Calculated properties

With GW (G0W0@PBE), we obtain for villiaumite (NaF) (shear strain of +4.5% between the [001] and [110] directions) a computed band gap of 10.21 eV. Measurements on unstrained NaF (Fm-3m) find a band gap of 11.0 eV.